r2SCAN run on fluorite calcium fluoride, zirconium dopant on a calcium site, substituted fraction x = 1/8 (remark: doubtful) finished: max. atomic spin moment m_s = 1.127 Bohr magnetons
PBEsol run on As₂In₅P₂Sb (0 1 0) in Cm, 4.3 Å thick layer finished: EA = 3.62 eV
PBEsol run on Fe5Pt5Pd2 in C2/m finished: D(E) averaged from about 0.4 eV below to about 0.4 eV above E_F = 0.888 states/eV per atom, electron spin polarization in an energy window around E_F = -32.93 %, max. atomic spin moment m_s = 3.032 Bohr magnetons
PBEsol run on Ga₂Li₂SSe₃ in C2 finished: mean atomic volume = 22.4 A^3/atom
TM run on Cu₄RhTa in F-43m finished: E_f = -0.14 eV/atom
PBEsol run on AlInMg₄Ru₂ in C2/m finished: D(E) averaged from about 0.4 eV below to about 0.4 eV above E_F = 0.534 states/eV per atom, Mg₂RuIn–Mg₂RuAl mixing energy (P63/mmc endmembers as reference) = 1.041 meV/atom
DD-RSH-CAM run on InK₃P₂ in Ibam, gallium dopant on an indium site, dopant: Ga, 12.5% (remark: doubtful: differences from other cells or methods may come from unequal k-meshes, smearings or other settings) finished: calculated maximum bandgap in the neighbourhood of the Fermi energy = 1.827 eV, calculated E_LUMO − E_HOMO = 1.827 eV
AM05+SOC run on Ce₆CoSn₂ in P-62m (remark: doubtful) finished: magnetic moment = 0.06 μB/atom